Computed values

We ran transition-state theory on optB88-vdW//r2SCAN+rVV10 on the reaction MoCl5 → MoCl4* + Cl* at a full inhibitor layer of aniline (bound by aniline + OH* → C6H6N* + H2O; 3.9 per nm²) on amorphous Ta<sub>2</sub>O<sub>5</sub> surface bearing 4.7 OH groups per nm² (at a gas pressure of 10 Pa, in a 1.27 nm² simulation cell) (remark: not checked against measurements; from a constrained structure, not a true saddle; its electronic state is in doubt; one patch of a glass that a learned potential made; the adsorbed precursor is ionized, so this holds only at about one per cell; the constraint may raise the top; the slab has a lower form; with estimated vibrations) and found that its log10 of the rate constant from the adsorbed state in s⁻¹ at 400 °C is -4.7.
When the etch step *NH + HBr(g) → Br (on 1 Zr) + *NH-H (HBr splitting its H-Br bond; once the site has reacted with 1 HBr) on pristine ZrN(100) surface (A = 1.36 nm² per surface cell) is calculated with r2SCAN+rVV10, the ZPE correction to the activation energy from the adsorbed state is 0.00 eV, the zero-point correction to the apparent activation barrier, measured from the separated reactants is 0.00 eV, the ZPE correction to the adsorption energy before reaction is 0 eV and the zero-point vibrational energy correction to the reaction energy, separated reactants to product is 0.22 eV.
We ran ωB97M-V//r2SCAN+rVV10 with a CCSD(T) cluster correction on the etch step (*N)SiF3 + HF(g) + NH3(g) → *NH + NH3(g) + SiF4(g) (HF breaking the last Si-N back bond, with NH3 as the proton's relay; once the site has reacted with 2 HF; the site also has a dative bond) on (0001) surface of β-Si<sub>3</sub>N<sub>4</sub> with 6.0 NH<sub>2</sub> nm⁻² and 6.0 NH nm⁻² (A = 1.50 nm² per surface cell) (remark: r2SCAN+rVV10 missed its lab check on barriers; the reference surface relaxed to a lower form) and found that its intrinsic activation energy (relative to the adsorbed reactant) is 0.95 eV, its transition-state energy relative to the separated reactants is -0.14 eV, its reverse barrier from the adsorbed products is 1.69 eV and its effective barrier including desorption, defined as the largest rise from any state to a later state is 1.20 eV.
We ran scalar-relativistic r2SCAN on an isolated pair of neutral Sc and Pt atoms (lowest electronic state found, spin-unrestricted) and found that its mean-square total spin ⟨S²⟩ at a distance of 1.3 Å is 0.76, its mean-square total spin ⟨S²⟩ at a distance of 1.4 Å is 0.75, its mean-square total spin ⟨S²⟩ at a distance of 1.5 Å is 0.75, its mean-square total spin ⟨S²⟩ at a distance of 1.6 Å is 0.75, its mean-square total spin ⟨S²⟩ at a distance of 1.8 Å is 0.75 and its mean-square total spin ⟨S²⟩ at a distance of 2 Å is 0.76.
We ran r2SCAN meta-GGA on heavily doped Si (Fd-3m) with Tl substituting for 1.56% of the host atoms (7.7×10²⁰ cm⁻³) (regularly spaced neutral dopants, constrained to the pristine r2SCAN cell) and found that its mean lattice strain Δa/a on cell relaxation is 0.323 % and its dopant lattice expansion coefficient β = (Δa/a)/N is 4.17 Å^3.
We ran scalar-relativistic r2SCAN on an isolated pair of neutral Be and Mg atoms (lowest electronic state found, the interaction energy over the bare nuclei's repulsion) (remark: not checked against measurements) and found that its interatomic screening function at 0.05 Å separation is 0.719, its interatomic screening function at 0.07 Å separation is 0.646, its interatomic screening function at 0.1 Å separation is 0.554, its interatomic screening function at 0.125 Å separation is 0.488, its interatomic screening function at 0.15 Å separation is 0.431 and its interatomic screening function at 0.2 Å separation is 0.343.
We ran r2SCAN+rVV10 on rev-vdW-DF2 geometries on an ordered monolayer of the carboxylic acid C19H38O2 (R-COOH → RCOO* + H*, R = octadecyl, H* on a surface anion) on bare (0001)-oriented α-Al<sub>2</sub>O<sub>3</sub> substrate (remark: this kind of calculation missed its lab check; at one density or more, a surface atom has sunk, which raises the work function, and another form may be as low) and found that its coverage Γ of lowest E per molecule (tested at 2.56, 3.41 and 5.11) is 3.41 molecules/nm².
We ran ωB97M(2)//PBE0-D3(BJ) on the gas-phase reaction MoOCl3 + H2 → Mo(O)HCl2 + HCl (remark: not checked against measurements) and found that its single-step enthalpy barrier at 298 K from separated reactants is 100.6 kJ mol⁻¹.